Simulation summary

We ran rev-vdW-DF2 on the elementary step SiH$_2$I$_2$* → SiH$_2$I* + I* on NiSi(111) (Ni/Si termination, PF$_3$ precoverage 2.6 nm⁻²) (1.16 nm² surface supercell) (remark: this method missed its lab check on clean surfaces' barriers; the layer rearranges into a higher form than its reference, and a lower one may exist) and found that its activation barrier for the back reaction starting from separately adsorbed products is 2.07 eV.

We ran optB88-vdW//rev-vdW-DF2 on the reaction Si3H8* → SiH3SiH2SiH2* + H* on Si-terminated CoSi2(111) precovered with 2.7 Me-amd per nm² (1.49 nm² cell, Me-amd: N,N'-dimethylacetamidinate) (remark: the same calculation in rev-vdW-DF2 missed its lab check on clean surfaces' barriers; the layer rearranges into a lower form than its reference; the layer has a lower arrangement that the search missed) and found that its activation barrier for the back reaction starting from separately adsorbed products is 1.62 eV.

We ran r2SCAN+rVV10//rev-vdW-DF2 on the reaction SiH$_4$* + F* → SiH$_3$* + HF* on Si-terminated Mo$_3$Si(110) precovered with 17.7 F per nm² (1.35 nm² surface supercell) (remark: the same calculation in rev-vdW-DF2 missed its lab check on clean surfaces' barriers; the surface itself rearranges; the layer rearranges into a higher form than its reference, and a lower one may exist; only an estimate, as no saddle converged) and found that its activation barrier for the back reaction starting from separately adsorbed products is 1.09 eV.

When SiH$_2$Cl$_2$* → SiHCl$_2$* + H* on O-precovered, Si-terminated tetragonal WSi$_2$(112) (14.5 O/nm²) (1.24 nm² surface supercell) is calculated with optB88-vdW//rev-vdW-DF2 (remark: the same calculation in rev-vdW-DF2 missed its lab check on clean surfaces' barriers; the surface itself rearranges; the layer rearranges into a higher form than its reference, and a lower one may exist; an adsorbed state may be short-lived; the layer rearranges into a lower form than its reference; the layer has a lower arrangement that the search missed; the barrier may be too high, as the path starts above the reactants' lowest state; may include a further rebuilding of the surface), the activation barrier for the back reaction starting from separately adsorbed products is 2.02 eV.

When scission of SiH$_3$CH$_3$* into CH$_3$* and SiH$_3$* on Si-terminated MoSi$_2$ (112) in its tetragonal form, precovered with 12.1 O atoms per nm² (1.24 nm² surface supercell) is calculated with RPBE//rev-vdW-DF2 (remark: the surface itself rearranges; the layer rearranges into a higher form than its reference, and a lower one may exist; the layer has a lower arrangement that the search missed; may include a further rebuilding of the surface; only an estimate, as no saddle converged), the activation barrier for the back reaction starting from separately adsorbed products is 2.02 eV.

We ran r2SCAN+rVV10//rev-vdW-DF2 on the elementary step Si$_2$H$_6$* → SiH$_3$SiH$_2$* + H* on the Co/Si-terminated CoSi(100) surface precovered by 3.2 Me-amd nm⁻² (1.56 nm² cell, Me-amd: N,N'-dimethylacetamidinate) (remark: the same calculation in rev-vdW-DF2 missed its lab check on clean surfaces' barriers; the layer rearranges into a lower form than its reference; the layer has a lower arrangement that the search missed; the slab's lower magnetic state isn't used) and found that its activation barrier for the back reaction starting from separately adsorbed products is 0.14 eV.

We ran optB88-vdW//rev-vdW-DF2 on BH$_3$* → BH$_2$* + H* on acac-precovered Mo(110) (2.3 acac/nm²) (1.75 nm² cell, acac: acetylacetonate) (remark: the same calculation in rev-vdW-DF2 missed its lab check on clean surfaces' barriers; the layer rearranges into a higher form than its reference, and a lower one may exist; the layer has a lower arrangement that the search missed; the barrier may be too high, as the path starts above the reactants' lowest state) and found that its activation barrier for the back reaction starting from separately adsorbed products is 0.43 eV.

We ran r2SCAN+rVV10//rev-vdW-DF2 on H$_2$O* + F* → HF* + OH* on Ru(0001) predosed to 11.8 F per nm² (1.02 nm² surface supercell) (remark: the same calculation in rev-vdW-DF2 missed its lab check on clean surfaces' barriers; an adsorbed state may be short-lived) and found that its activation barrier for the back reaction starting from separately adsorbed products is 0.71 eV.

When dissociation of adsorbed SiH$_3$Cl into SiH$_3$* and Cl* on Ni-terminated δ-Ni$_2$Si(100) (lattice parameters b < a < c) bearing 13.4 Si atoms per nm² (1.05 nm² surface supercell) is calculated with r2SCAN+rVV10//rev-vdW-DF2 (remark: the same calculation in rev-vdW-DF2 missed its lab check on clean surfaces' barriers; the surface itself rearranges), the activation barrier for the back reaction starting from separately adsorbed products is 2.45 eV.

We ran rev-vdW-DF2 on the reaction Si$_3$H$_8$* → SiH$_3$SiHSiH$_3$* + H* on Ru/Si-terminated CsCl-type RuSi(110) precovered with 7.2 Cl per nm² (0.97 nm² surface supercell) (remark: this method missed its lab check on clean surfaces' barriers; the surface itself rearranges; the layer rearranges into a higher form than its reference, and a lower one may exist; an adsorbate has partly split; an adsorbed state may be short-lived; the barrier may be too high, as the path starts above the reactants' lowest state) and found that its activation barrier for the back reaction starting from separately adsorbed products is 0.73 eV.

We ran RPBE//rev-vdW-DF2 on the reaction Si2H6* → 2 SiH3* on Si-terminated C54-TiSi2(111) precovered with 5.9 I per nm² (1.36 nm² cell) (remark: the surface itself rearranges; the layer has a lower arrangement that the search missed; the saddle has no imaginary mode on a rigid slab; the layer rearranges into a higher form than its reference, and a lower one may exist) and found that its activation barrier for the back reaction starting from separately adsorbed products is 1.68 eV.

When the elementary step SiH$_3$CH$_3$* → SiH$_2$CH$_3$* + H* on the Si termination of TaSi$_2$(10$\bar{1}$2) at 7.9 nm⁻² Br precoverage (1.53 nm² surface supercell) is calculated with r2SCAN+rVV10//rev-vdW-DF2 (remark: the same calculation in rev-vdW-DF2 missed its lab check on clean surfaces' barriers; the surface itself rearranges; the layer rearranges into a higher form than its reference, and a lower one may exist; the layer has a lower arrangement that the search missed; may include a further rebuilding of the surface; only an estimate, as no saddle converged), the activation barrier for the back reaction starting from separately adsorbed products is 1.05 eV.